Computed values

ferroelectric LiO3Ta, Au_Li center; r2SCAN; r_min(Au–O), charge state q = +4: 2.00 Å; magnitude of the Au displacement from its lattice site for defect charge +4: 0.26 Å; r_min(Au–O), charge state q = +3: 2.03 Å; magnitude of the Au displacement from its lattice site for defect charge +3: 0.19 Å; r_min(Au–O), charge state q = 0: 2.16 Å; magnitude of the Au displacement from its lattice site for defect charge 0: 0.65 Å
ferroelectric LiNbO3 (space group R3c), Au_Nb center; DD-RSH-CAM (remark: this charge state isn't settled); r_min(Au–O), charge state q = -3: 2.10 Å; magnitude of the Au displacement from its lattice site for defect charge -3: 0.08 Å; r_min(Au–O), charge state q = -4: 2.01 Å; magnitude of the Au displacement from its lattice site for defect charge -4: 0.91 Å
rhombohedral BaO3Ti, Au_i center; r2SCAN; r_min(Au–O), charge state q = +3: 1.99 Å; r_min(Au–O), charge state q = +1: 1.94 Å
tetragonal PbTiO3 (space group P4mm), Au on Ti's site; DD-RSH-CAM; r_min(Au–O), charge state q = +1: 1.91 Å; magnitude of the Au displacement from its lattice site for defect charge +1: 0.39 Å; r_min(Au–O), charge state q = 0: 1.98 Å; magnitude of the Au displacement from its lattice site for defect charge 0: 0.25 Å; r_min(Au–O), charge state q = -1: 1.98 Å; magnitude of the Au displacement from its lattice site for defect charge -1: 0.26 Å